Q: What does r2SCAN-D4//ωB97X-D3(BJ) give for gaseous GaH2Br (name: bromodihydridogallium) (remark: this method's mean absolute error is over its lab check's limit)?
A: The ionisation energy (vertical) is 10.19 eV.

Task: estimate the LAK on r2SCAN geometries result for a Zn atom (bonded to 4 O at 1.90 to 2.08 Å) in amorphous Ga-Zn-O with Ga:Zn = 1:5 (defect-free, melt-quenched sample 2) (remark: such values missed their lab check; a learned potential made the glass).
Answer: ⁶⁷Zn quadrupole coupling constant (C_Q) 27.5 MHz

Q: What does r2SCAN with HSE06 band edges give for a Na-for-Te substitution in α-tellurium dioxide (P4_12_12) (best-case growth conditions for incorporation, μ_Na = -2.88 eV and μ_Te = -0.97 eV with the elemental standard states as zero) (remark: not checked against measurements)?
A: The formation energy in the -3 charge state with the Fermi level at the valence band maximum is 7.67 eV and the energy of defect formation with the Fermi level at the gap centre is 1.42 eV.

Q: What does PBEsol ΔSCF on r2SCAN+rVV10 geometries give for an F atom (bonded to Hf of the surface; accepting an H bond from O) of reacted NF3 (split into FN (on O) and 2 × F (on Hf)) on hydroxylated monoclinic HfO2(-111), with 2.3 terminal OH and 2.3 bridging OH per nm² (coverage 0.76 per nm²) (remark: its lab check passed, but had no case like this; other products may be lower)?
A: The E_B(F 1s) (adsorbate-free surface E_vac = 0, calibrated to one experimental line) is 688.68 eV.

Q: What does DLPNO-CCSD(T)/CBS//B3LYP-D4 plus ωB97M-V/SMD solvation give for the aqueous reaction SiF3-NHSiH3 + F⁻ (Si–N cleavage, SiN_x cluster model) (no further explicit waters, etchant at 1 mol/L, associative path) (remark: this method missed its lab check; with so few waters the separated reactants lie too high, so the etchant seems too reactive)?
A: The complexation free energy at 25 °C (reactant complex minus separated reactants) is -22.7 kJ mol⁻¹, the ΔG‡(TS1) vs. separated reactants (Si–F formation, 25 °C) is -8.8 kJ mol⁻¹, the ΔG(INT) vs. separated reactants (adduct, 25 °C) is -116.6 kJ mol⁻¹ and the G(product complex) − G(separated reactants) at 25 °C is 92.8 kJ mol⁻¹.

Task: estimate the r2SCAN result for an O atom (bonded to 3 In; 2.70 Å from the defect) at an O vacancy holding two H (charge 0; as two H on metals; the missing O was bonded to 2 In and 1 Ga; nearest metals In at 1.8 Å, Ga at 2.1 Å, In at 2.4 Å, Ga at 3.1 Å and Zn at 3.4 Å) in amorphous indium gallium zinc oxide with an atomic ratio of In:Ga:Zn = 3:1:2 (remark: not checked against measurements; a learned potential made the glass; includes a lasting rearrangement of the glass; with the core hole its sign may differ).
Answer: O 1s binding energy shift in the initial-state approximation, relative to the O mean in the pristine film -0.23 eV and initial-state O 1s core-level shift (CLS) from the same atom's binding energy in the pristine structure 0.24 eV

Task: estimate the r2SCAN-D4/SMD//B3LYP-D4 result for SiF3–CH3 + H3O⁺(aq) (Si–C acid hydrolysis, low-k OSG cluster model) (no further explicit waters, etchant at 1 mol/L, direct path with no adduct) (remark: this method missed its lab check; with so few waters the separated reactants lie too high, so the etchant seems too reactive).
Answer: complexation free energy at 25 °C (reactant complex minus separated reactants) 25.4 kJ mol⁻¹, Gibbs energy of the transition state relative to the separated reactants (Si-O forms, Si-C breaks and H transfer, 25 °C) 175.7 kJ/mol and G(product complex) − G(separated reactants) at 25 °C 39.2 kJ mol⁻¹

Q: What does r2SCAN+rVV10 on rev-vdW-DF2 geometries give for an ordered monolayer of the thiol C12H10S (R-SH → RS* + ½ H2, R = biphenyl-4-yl) on clean Cu(100) (grafting density 5.26 molecules/nm², 2 per simulation cell) (remark: not checked against measurements)?
A: The work function Φ of the uncoated substrate is 4.66 eV.

Task: estimate the PBEsol + non-self-consistent spin-orbit coupling on rescaled r2SCAN geometries result for a freestanding 0.76 nm (10-10) film of tungsten carbide (P-6m2) (6-atomic-layer slab, asymmetrically terminated, topmost layer C, 300 K, J ∥ [0001]) (remark: not checked against measurements; a lower magnetic state may have been missed; functionals differ widely on its moments).
Answer: width-normalised Sharvin conductance G_Sh/W 9.23 G₀/nm, Sharvin conductance per unit area 0.949 ×10¹⁵ S/m², bulk-normalized ballistic conductance per area 3.97 and conductivity relative to bulk at the same constant relaxation time 2.65

Task: estimate the scalar-relativistic Hartree-Fock result for an isolated neutral H–Re atom pair (ΔE = E_pair − ΣE_atom, lowest electronic state identified) (remark: not checked against measurements).
Answer: interatomic potential energy U(r) at r = 0.3 Å 504.7 eV, interatomic potential energy U(r) at r = 0.35 Å 347.9 eV and interatomic potential energy U(r) at r = 0.4 Å 247.8 eV

Q: What does r2SCAN with HSE06 band edges give for an In-for-Hf substitution in ordered Hf0.5Zr0.5O2 (Cmmm) (remark: a further charge may be stable; this method missed its lab check)?
A: The maximum stable charge state, q_max is 0.00 e and the lowest stable charge state q is -1 e.

Task: estimate the r2SCAN-D4//PBE0-D3(BJ) result for the gas-phase reaction Ag(OEt) → AgH + MeCHO (remark: not checked against measurements).
Answer: one-step activation enthalpy at 298 K 106.5 kJ mol⁻¹